Calculated properties

Pb9O4Br10 in P4/n by r2SCAN with spin–orbit coupling => spin-orbit-induced spin splitting in the valence band 0.00 meV, coefficient α of the SOC-induced valence-band spin splitting 0.00 eV Å, conduction-band spin splitting 0.00 meV, spin-splitting strength α in the conduction band 0.00 eV Å
K2BiWO4(PO4) in Ibca by r2SCAN with spin–orbit coupling => spin-orbit-induced spin splitting in the valence band 0.00 meV, coefficient α of the SOC-induced valence-band spin splitting 0.00 eV Å, conduction-band spin splitting 0.00 meV, spin-splitting strength α in the conduction band 0.00 eV Å
C17H16N4O2 in P-1 by r2SCAN with spin–orbit coupling => spin-orbit-induced spin splitting in the valence band 0.00 meV, coefficient α of the SOC-induced valence-band spin splitting 0.00 eV Å, conduction-band spin splitting 0.00 meV, spin-splitting strength α in the conduction band 0.00 eV Å
orthorhombic Bi₄ClI₃O₄ in Amm2, #38 by r2SCAN with spin–orbit coupling => spin-orbit-induced spin splitting in the valence band 26 meV, coefficient α of the SOC-induced valence-band spin splitting 0.52 eV Å, conduction-band spin splitting 14 meV, spin-splitting strength α in the conduction band 0.43 eV Å